Simulation summary

| formula | space group | functional | remark | ΔE$_f$ [eV/atom] |
|---|---|---|---|---|
| BaCa$_8$P$_6$ | #148 | WC | doubtful: it includes the strain energy of another functional's geometry | -1.13 |
| AsPS$_3$ | #7 | PET-OMAD-S+D3(BJ) (machine-learned potential) | doubtful: it relaxed to a cell whose proportions differ from the given one's by over 8% | -0.25 |
| Sr$_5$Se$_4$Te | #71 | DFT-PBEsol | - | -2.00 |
| Sr$_3$Tl$_2$As$_4$ | #12 | PET-OMAD-S (machine-learned potential) | - | -0.65 |
| In$_3$Al$_2$N$_2$P$_3$ | #160 | DFT-PBEsol | - | -0.23 |
| YOsGe$_3$ | #107 | PET-MAD-S 1.6 (machine-learned potential) | - | -0.39 |
| Cu$_3$Ga$_2$ | #12 | PET-OMAD-S (machine-learned potential) | - | -0.10 |
| Cu2InGaO4 | Pnnm | DFT-PBEsol | - | -1.24 |
| BeGePAs | #24 | PET-OMAD-S (machine-learned potential) | - | -0.21 |
| ZrRhP | #216 | DFT-r2SCAN | - | -1.19 |
| KCO$_3$ | #167 | MS2 | - | -1.38 |
| PtAlO$_4$ | #65 | MS0 | - | -1.65 |
| Pd$_4$In$_3$GaSn$_4$ | #215 | DFT-HSE06 | - | -0.51 |
| BaCaZn2Ge2 | P-3m1 | PET-OMAD-S (machine-learned potential) | - | -0.53 |
| InRhF$_6$ | #148 | r2SCAN+SOC | - | -2.29 |
| AuAlS$_2$ | #140 | DFT-HSE06 | - | -0.60 |